Computed values

At the OFR2 level, the neutral point defect As_Au in hexagonal Ti4AuC2As in P-6m2 (32-atom supercell, referenced to the pure elements) (remark: doubtful: it includes the strain energy of another functional's geometry) shows a formation energy of -0.70 eV.

At the HSE06 hybrid DFT level, the neutral point defect H_i in rhombohedral CdZnIn4O8 in R3m (28-atom supercell, referenced to the pure elements) (remark: doubtful: it includes the strain energy of another functional's geometry) shows a formation energy of 0.34 eV.

At the DFT (PBEsol) level, a (0001)-oriented hexagonal MnNi3 surface in P6_3/mmc (8.1-Å-thick slab) shows a net magnetic moment of 1.26 μB per atom.

At the DFT-LDA level, a (010)-oriented orthorhombic TaNiP surface in Pnma (7.1-Å-thick slab) shows a work function of 4.76 eV.

According to DFT (PBEsol), a (11-20)-oriented hexagonal Na2TaVSe4 surface in P-6m2 (3.5-Å-thick slab) has a net magnetic moment of 0.25 μB per atom.

According to DFT (PBEsol), a (11-20)-oriented trigonal Fe5Si surface in P-3m1 (7.9-Å-thick slab) has a mean distance to the nearest neighbour of 2.379 Å, a distance between the film's outermost nuclei of 5.931 Å and a shortest distance between two atoms of 2.364 Å.

At the PET-MAD-S 1.6 (machine-learned potential) level, the (11-20) surface of Ta2NbWC3 in R3m (4.6 Å film) shows a surface energy of 3.46 J/m².

According to EAM (force field), tetragonal MgZr2Ti in P4/mmm has a shear modulus (Hill average) of 32.83 GPa, a Young's modulus (Hill average) of 88.94 GPa, an elastic constant C11 of 167.6 GPa, an elastic constant C12 of 54.21 GPa, an elastic constant C13 of 87.33 GPa and an elastic constant C33 of 124.5 GPa.

According to HSE12, a (10-10)-oriented trigonal Au6GeBi2 surface in P-3m1 (10.1-Å-thick slab) has a theoretical band gap of 0.00 eV.

At the r²SCAN+rVV10 level, MgLa2VO6 in R-3 shows a largest spin moment on one atom of 0.934 μB.

At the r2SCAN meta-GGA level, a (001)-oriented orthorhombic WNiSi surface in Pnma (10.4-Å-thick slab) shows a mean distance to the nearest neighbour of 2.351 Å, a distance between the film's outermost nuclei of 9.255 Å and a shortest distance between two atoms of 2.236 Å.

At the r2SCAN meta-GGA level, rhombohedral Ta2CrFe3 in R-3m shows a net magnetic moment of 1.23 μB per atom.

According to DFT (PBEsol), a (110)-oriented orthorhombic RuSn4 surface in Ccce (5.5-Å-thick slab) has a surface energy of 0.64 J/m².

According to r2SCAN meta-GGA, Co3AgCu3 in R3m has a formation energy of 0.13 eV per atom.

At the HSE06+D3(BJ) level, the neutral point defect S_i in trigonal In2Ga2SSe3 in P3m1 (48-atom supercell) shows a theoretical widest gap near the Fermi level of 1.588 eV and a theoretical gap between filled and empty levels of 1.588 eV.

According to r2SCAN meta-GGA, tetragonal MgLa2Ni4Sb3 in P-4m2 has a density of states within about 0.4 eV of the Fermi level of 0.560 states/eV per atom.